Calculated properties

## C (Fd-3m), Al on C's site next to B on C's site, charge -1, spin 1/2, about C3v symmetry, nucleus: C with 3 C at 1.50 to 1.51 Å and 1 Al at 1.78 Å, 2.98 Å from the atom with the most spin, mean of 3 alike
r2SCAN on HSE06 geometries results
remark: in a test radical the isotropic part was over 25% off the all-electron value
isotropic HFCC for ¹³C: 10.6 MHz
dipolar ¹³C hyperfine coupling constant T (A∥ = a$_{iso}$ + 2T): 3.24 MHz

## 4H-carborundum, scandium-beryllium pair (Sc$_{Si}$–Be$_{Si}$), 4H polytype, charge 0, spin 1/2, on the quasi-cubic site of Si and the quasi-cubic site of Si, about C1 symmetry, nucleus: C with 1 C at 1.50 Å, 1 Be at 1.89 Å, 2 Si at 1.95 Å and 1 Sc at 2.40 Å, 1.5 Å from the atom with the most spin
DD-PBE0 on HSE06 geometries results
isotropic HFCC for ¹³C: 22.3 MHz
dipolar ¹³C hyperfine coupling constant T (A∥ = a$_{iso}$ + 2T): 22.3 MHz
net unpaired spin inside the atomic Voronoi polyhedron: 0.228 electrons

## h-BN (P63/mmc), B on N's site next to C on N's site, at the measured lattice, charge 0, spin 1/2, about C1 symmetry, nucleus: C with 4 B at 1.50 to 1.87 Å, part of the defect, 1.87 Å from the atom with the most spin
r2SCAN on HSE06 geometries results
remark: in a test radical the isotropic part was over 25% off the all-electron value
isotropic HFCC for ¹³C: 18.0 MHz
dipolar ¹³C hyperfine coupling constant T (A∥ = a$_{iso}$ + 2T): 9.52 MHz

## corundum (aluminium oxide), fluorine-carbon pair (F$_{O}$–C$_{Al}$), charge +3, spin 1/2, about C1 symmetry, nucleus: C with 3 O at 1.29 to 1.30 Å, part of the defect, 2.85 Å from the atom with the most spin
r2SCAN on HSE06 geometries results
remark: in a test radical the isotropic part was over 25% off the all-electron value
isotropic HFCC for ¹³C: 0.03 MHz
dipolar ¹³C hyperfine coupling constant T (A∥ = a$_{iso}$ + 2T): 0.74 MHz

## monoclinic zirconium oxide, nitrogen-carbon pair (N$_{O}$–C$_{O}$), charge 0, spin 1/2, on the O site with 4 Zr at a mean 2.21 Å and the O site with 3 Zr at a mean 2.09 Å, about C1 symmetry, nucleus: C with 1 N at 1.41 Å and 4 Zr at 2.13 to 2.46 Å, part of the defect, 1.41 Å from the atom with the most spin
DD-PBE0 on HSE06 geometries results
remark: this charge is never the stable one
isotropic HFCC for ¹³C: 3.95 MHz
dipolar ¹³C hyperfine coupling constant T (A∥ = a$_{iso}$ + 2T): 30.1 MHz
net unpaired spin inside the atomic Voronoi polyhedron: 0.353 electrons

## beta-trisilicon tetranitride (P6$_3$/m, No. 176), germanium-carbon pair (Ge$_{Si}$–C$_{Si}$), charge -1, spin 1/2, about C1 symmetry, nucleus: C with 3 N at 1.43 to 1.45 Å, part of the defect and with the most spin
PBEsol on HSE06 geometries results
isotropic HFCC for ¹³C: 106 MHz
dipolar ¹³C hyperfine coupling constant T (A∥ = a$_{iso}$ + 2T): 63.7 MHz
net unpaired spin inside the atomic Voronoi polyhedron: 0.521 electrons